crystal & symmetry & method & remark & net moment [μB/atom] \\
\hline
Hf2Cu3LiO6 & P63/mcm & r2SCAN+U & - & 0.00 \\
MnV5O12 & C2 & r2SCANh & - & 0.44 \\
SnZnBaS4 & Ama2 & r2SCAN+rVV10 & - & 0.00 \\
ordered Ba0.5Sr0.5ThV2O6 & Pm & DFT (r2SCAN) & - & 0.00 \\
ordered In0.5Al0.5S & I4/mcm & DFT (r2SCAN) & - & 0.00 \\
ordered Ga0.5Al1.5O3 & Ia-3 & hybrid DFT (HSE06) & - & 0.00 \\
BaGd2O4 & Pnma & DFT (r2SCAN) & - & 0.00 \\
TiNbAlB6 & P-6m2 & DFT (r2SCAN) & - & 0.00 \\
TiAuGa & F-43m & DFT (r2SCAN) & - & 0.00 \\
ordered HgW1.5Mo0.5Se4 & P-3m1 & r2SCAN+rVV10 & - & 0.00 \\
TaAu2CuTe4 & P-42m & DFT (r2SCAN) & - & 0.00 \\
SnCa4Te5 & I4/mmm & r2SCAN+rVV10 & - & 0.00 \\
ordered IrGe0.25Si0.75 & Pm & DFT (r2SCAN) & - & 0.00 \\
Ga30Au5Y4Pr & P4/m & DFT (r2SCAN) & 4f moments left out & 0.00 \\
ThLaSbTe & R3m & r2SCAN+rVV10 & - & 0.00 \\
Hf2HgC & P63/mmc & DFT (PBEsol) & - & 0.00 \\